Crystal; Symmetry; System; Functional; Remark; Result
4H-SiC; -; B at the C position, 4H polytype, charge 0, spin 1/2, on the quasi-cubic site of C, about C1 symmetry, nucleus: C with 4 Si at 1.89 to 1.91 Å, 3.06 Å from the atom with the most spin, mean of 2 alike; PBEsol on HSE06 geometries; -; "isotropic ¹³C hyperfine coupling a 10.2 MHz; axial ¹³C hyperfine coupling b (A∥ = a + 2b) 9.17 MHz; net spin on the atom (in its Voronoi cell) 0.085 electrons"
gas-phase dissociation MoO2Cl2(NMe3)⁻ → MoO2Cl(NMe3) + Cl⁻; -; -; ωB97M-V//ωB97X-D3(BJ); not checked against measurements; dissociation energy at 0 K 1.99 eV
methylated a-SiO2 (SiOCH model) with 2.8 Si-CH3 and 1.4 OH per nm²; -; reaction O-H* + BCl3 → O-BCl2* + HCl, lateral cell area 1.45 nm², under 10 Pa of gas; transition-state theory on ωB97M-V//r²SCAN+rVV10; "r2SCAN+rVV10 missed its lab check on sticking probabilities; one patch of a glass that a learned potential made; the slab may have a lower form"; "log10 of the net rate per site in s⁻¹, ignoring competing reactions (150 °C) -2.1; log10 of the net rate per site in s⁻¹, ignoring competing reactions (250 °C) -1.7; log10 of the net rate per site in s⁻¹, ignoring competing reactions (350 °C) -1.4; log10 of the net rate per site in s⁻¹, ignoring competing reactions (450 °C) -1.1"
bond scission of adsorbed CH3OH that gives CH3O* and H* on iridium (111); -; -; r²SCAN+rVV10//rev-vdW-DF2; the same calculation in rev-vdW-DF2 missed its lab check; "activation barrier from the adsorbed reactant 0.77 eV; energy of the transition state relative to the gas-phase reactant -0.13 eV"
reaction Ni(acac)* → Ni* + acac* on Si-terminated NiSi2(111); -; acac: acetylacetonate; r²SCAN+rVV10//rev-vdW-DF2; "the same calculation in rev-vdW-DF2 missed its lab check; the barrier may be far too high, as the path may not begin at the reactant's lowest pose; an earlier saddle may be higher"; activation barrier from the adsorbed reactant 0.77 eV
otherwise H-covered Si(110); -; "reaction SiH4(g) → SiH3* + H* (dissociative adsorption; SiH3 goes to the Ge atom and H to the Si atom) at two bonded surface atoms (bare Si and bare Ge), 1.25 nm² cell"; RPBE//r²SCAN+rVV10; r2SCAN+rVV10 missed its lab check on barriers; "activation barrier (from the adsorbed state) 0.44 eV; transition-state energy (relative to the separated reactants) 0.61 eV; reverse barrier 1.92 eV; overall barrier (largest rise from any state to a later one) 0.61 eV"
gaseous PbO2; -; name: lead dioxide; ωB97M-V//ωB97X-D3(BJ); -; "O 2p share of the extra electron's orbital in the relaxed anion 89 %; Pb 6p share of the extra electron's orbital in the relaxed anion 5 %; root-mean-square radius of the extra electron's orbital in the relaxed anion 1.5 Å"
tetragonal (P42/nmc) HfO2 with Ca on 3.12% of the cation sites and compensating vacancies on 1.56% of the O sites; -; clamped to the polar phase's (001) plane at -1% biaxial strain, in its own lowest orientation, one quasi-random Hf31CaO63 cell; HSE06 on r²SCAN+rVV10 geometries; the same calculation in r2SCAN+rVV10 missed its lab check; energy relative to the polar Pca21 film 56.5 meV per formula unit
HfO2:Ce in the polar orthorhombic phase at 6.25% cation substitution, the dopants filling adjacent (010) cation planes in turn; -; Hf30Ce2O64 cell at its equilibrium lattice parameters; PBEsol; not checked against measurements; mean optical permittivity 5.32
melt-quenched amorphous InGaZnO4 (quench rate 3 K/ps); -; Zn atom (bonded to 4 O at 1.89 to 2.06 Å), defect-free quenched configuration #1; HSE06 on r²SCAN geometries; "such values missed their lab check; a learned potential made the glass"; quadrupole coupling C_Q of ⁶⁷Zn -24.8 MHz
the reaction O2* → 2 O* on Rh(211) precovered with 16.9 O per nm²; -; 1.07 nm² cell; RPBE//rev-vdW-DF2; "not checked against measurements; the surface itself rearranges; the layer rearranges into a higher form than its reference, and a lower one may exist; an adsorbed state may be short-lived; the layer has a lower arrangement that the search missed; may include a further rebuilding of the surface; the layer is metastable; the products may have a lower form, or attract"; reaction energy (each species adsorbed separately) -0.76 eV
triclinic HfZrO4; P-1; La at the Hf position, atomically ordered alloy; r²SCAN with HSE06 band edges + a polaron self-interaction correction; "a charge may not be stable; this method missed its lab check on levels"; "zero phonon line (electron capture at charge 0) 4.42 eV; relaxation energy (electron capture at charge 0) 1.25 eV; mean phonon energy (electron capture at charge 0) 68 meV; lower bound on the Huang Rhys factor (electron capture at charge 0) 18.5; classical barrier to nonradiative capture (electron capture at charge 0) 2.00 eV; emission width at 300 K (electron capture at charge 0) 0.74 eV"
α-Si3N4; -; Zn interstitial; DD-RSH-CAM; "a lower state may be missing; this method missed its lab check on levels"; "zero phonon line (electron capture at charge +2) 3.72 eV; relaxation energy (electron capture at charge +2) 1.07 eV; mean phonon energy (electron capture at charge +2) 68 meV; lower bound on the Huang Rhys factor (electron capture at charge +2) 15.8; classical barrier to nonradiative capture (electron capture at charge +2) 1.63 eV; emission peak if radiative (electron capture at charge +2) 2.64 eV"
iron–gold neutral-atom pair in isolation; -; zero of energy at infinitely separated atoms, lowest electronic state obtained; scalar-relativistic MP2; not checked against measurements; "interaction energy (0.35 Å apart) 7391.0 eV; interaction energy (0.9 Å apart) 256.6 eV; interaction energy (1 Å apart) 157.5 eV; interaction energy (1.1 Å apart) 98.65 eV; interaction energy (1.2 Å apart) 62.88 eV; interaction energy (1.3 Å apart) 40.41 eV"
Al(NMe2)3 adsorbed on Ru(0001), with a quarter layer of O in hcp hollows (2×2); -; coverage 0.99 × 10¹⁴ cm⁻², molecular state; rev-vdW-DF2; -; shortest bond from adsorbate Al to surface O 1.83 Å
Si(100)-(2×1), with one Cl on each dimer atom; -; "etch step (*Si)SiCl3 + Cl(g) → *Si• + SiCl4(g) (Cl• breaking the last Si-Si back bond; once the site has reacted with 2 Cl2), 1.18 nm² cell"; RPBE//r²SCAN+rVV10; "not checked against measurements; includes the strain of a crowded layer; its electronic state is in doubt; without the halogen atom's spin-orbit coupling"; reaction energy (from the separated reactants to the adsorbed products, before desorption) -5.76 eV